DFT results

formula  space group  system  method  remark  result
Ge<sub>7</sub>Si<sub>2</sub>C<sub>3</sub>  Cm  -  r2SCAN+SOC  -  density of states within about 0.4 eV of the Fermi energy 0.045 states/eV per atom
NaAlH<sub>4</sub>  I4<sub>1</sub>/a  (101) surface plane, 13.5 Å thin film  DFT (LDA)  -  electron affinity (EA) 1.5 eV
GaNbO<sub>4</sub>  I4<sub>1</sub>md  (110) surface plane, 4.6 Å thin film  vdW-DF3-opt2  doubtful: it includes the strain energy of another functional's geometry  surface formation energy 1.0 J/m²
ScSbTe  I4/mmm  neutral N interstitial defect, calculated in a cell of 30 atoms  DFT-HSE06  -  calculated occupied-unoccupied gap 0.000 eV